DFT results

| formula | symmetry | functional | remark | result |
|---|---|---|---|---|
| Ho3ScS6 | Ia-3 | HSE | 4f levels left out | computed smallest direct gap 3.02 eV; computed band gap including spin-orbit coupling 2.97 eV |
| Al<sub>2</sub>CaNd<sub>2</sub>O<sub>7</sub> | I4/mmm | HSE | without spin-orbit coupling | HSE06 conduction-band complexity factor 1; HSE06 electron effective mass along the lightest direction 0.53 m₀; m<sub>e</sub>* (HSE06, heaviest direction) 0.79 m₀; min[E<sub>CB2</sub>(k) − E<sub>CB1</sub>(k)] for k near the CBM (HSE06) 1.57 eV; assured n-type complexity factor calculated with the HSE06 hybrid functional 1; assured HSE06 electron DOS effective mass 0.59 m₀ |
| TlBO2 | R-3 | r²SCAN | - | formation energy -1.94 eV per atom |
| MgCdZn2Be4Te8 | P1 | a search for surface states (r²SCAN) | may differ on a face or cut of like energy | computed energy depth to which empty surface states extend into the bandgap 0.00 eV; computed combined extension of occupied and unoccupied surface states into the gap 0.00 eV |